Calculated properties

BLYP predicts that rubidium carbonate (space group P21/c, monoclinic) (remark: it relaxed far from the starting structure) has a formation energy from the elements of -1.8 eV/atom. Measurements on it find a formation enthalpy of -1136 kJ/mol (298 K).